First-principles data

the loss of one H atom from adsorbed HCOO to the Ru(0001) surface, leaving CO$_{2}$* and H* was studied in rev-vdW-DF2 (remark: this method missed its lab check), where its activation barrier from the adsorbed reactant equals 0.72 eV.
Within optB88-vdW//rev-vdW-DF2, the reaction CH3NH2* → CH2NH2* + H* on Si-terminated ZrSi2(021) (axes c < a < b) (remark: the same calculation in rev-vdW-DF2 missed its lab check) is found to have an activation barrier from the adsorbed reactant of 1.28 eV and an energy of the transition state relative to the gas-phase reactant of 0.18 eV.
the reaction CH3I* → CH3* + I* on Al/Co-terminated CoAl(110) was studied in rev-vdW-DF2 (remark: this method missed its lab check; the program warned about an electronic state), where its activation barrier from the adsorbed reactant equals 0.50 eV and its energy of the transition state relative to the gas-phase reactant equals -0.52 eV.
Within r2SCAN+rVV10//rev-vdW-DF2, the reaction Al(Me-amd)I* → Al(Me-amd)* + I* on Al/Sc-terminated Al3Sc(111) (Me-amd: N,N'-dimethylacetamidinate) (remark: the same calculation in rev-vdW-DF2 missed its lab check) is found to have an activation barrier from the adsorbed reactant of 0.14 eV.
SiF$_{2}$I(ads) → SiF$_{2}$(ads) + I(ads) on Si-terminated Mo$_{3}$Si(110) was studied in rev-vdW-DF2 (remark: this method missed its lab check), where its activation barrier from the adsorbed reactant equals 0.25 eV.
Within optB88-vdW//rev-vdW-DF2, the loss of one B atom from adsorbed BBB to the Mo(110) surface, leaving B2* and B* (remark: the same calculation in rev-vdW-DF2 missed its lab check; a much lower path may exist) is found to have an activation barrier from the adsorbed reactant of 1.27 eV.
Within rev-vdW-DF2, the formation of Mo(NH)I$_{2}$* and HI* from Mo(HI)(NH)I$_{2}$* on the Mo/N-terminated (001) facet of β-phase Mo$_{2}$N (remark: this method missed its lab check; a bond is so stretched that an adsorbate may be little more than its pieces; the program warned about an electronic state; the path may not begin at the reactant's pose; only an estimate, as no saddle converged) is found to have an activation barrier from the adsorbed reactant of 0.16 eV.
Ti(NH$_{2}$)I$_{4}$(ad) → Ti(HI)(NH)I$_{3}$(ad) on TiN(100) (N/Ti-terminated) was studied in rev-vdW-DF2 (remark: this method missed its lab check; further bonds break past the saddle), where its activation barrier from the adsorbed reactant equals 1.19 eV.